AlInP2 (Pmm2, orthorhombic) was studied in r2SCAN, where its bulk modulus equals 79 GPa.

WIrO4 (I41md, tetragonal) was studied in MACE-MPA-0 (machine-learned potential), where its bulk modulus equals 233 GPa.

Nb4InB2P (P-6m2) was studied in MACE-MPA-0 (machine-learned potential), where its bulk modulus equals 176 GPa.

Within PBEsol, Sn3Ge2Si3 (Cm, monoclinic) is found to have a bulk modulus of 62 GPa.